First-principles data

Compound	System	Method	Remark	Result
NbCl5 + Al(C2H5)3 → Nb(C2H5)Cl4 + Al(C2H5)2Cl (gas-phase ligand exchange)	-	transition-state theory with Eckart tunneling on PW6B95-D3(BJ)//ωB97X-D3(BJ)	not checked against measurements; in ωB97M-V at 300 °C it's limited by collisions, so only an upper bound; overstated, as the saddle lies below the reactants	log10 of the rate constant in cm³ molecule⁻¹ s⁻¹ (100 °C, high-pressure limit) -9.6; log10 of the rate constant in cm³ molecule⁻¹ s⁻¹ (200 °C, high-pressure limit) -9.6; log10 of the rate constant in cm³ molecule⁻¹ s⁻¹ (300 °C, high-pressure limit) -9.6; log10 of the rate constant in cm³ molecule⁻¹ s⁻¹ (400 °C, high-pressure limit) -9.9
hydroxylated MgO(111), with 13.1 bridging OH per nm²	Cl atom (in ClMoO2; bonded to Mo; accepting an H bond from O) of the adsorbed product of the step O-H* + MoO2Cl2 → O-MoO2Cl* + HCl, coverage 1.09 per nm²	r2SCAN ΔSCF on r2SCAN+rVV10 geometries	its lab check passed, but had no case like this; the product may have lower forms	core-level Cl 2p3/2 binding energy (from the vacuum level of the adsorbate-free surface, calibrated to one measured line) 201.39 eV
Rh(211): NHNH* → 2 NH*	-	RPBE//rev-vdW-DF2	-	activation barrier from the adsorbed reactant 0.77 eV; energy of the transition state relative to the gas-phase reactant -0.75 eV
gaseous CClBr2	name: dibromochloromethyl radical	binary-encounter-Bethe (BEB) theory on Hartree-Fock orbitals with an ωB97M-V threshold	not checked against measurements	total electron-impact ionization cross section at 70 eV 12.3 Å²; total electron-impact ionization cross section at 100 eV 11.7 Å²; total electron-impact ionization cross section at 200 eV 8.96 Å²; total electron-impact ionization cross section at 500 eV 5.09 Å²; total electron-impact ionization cross section at 1000 eV 3.05 Å²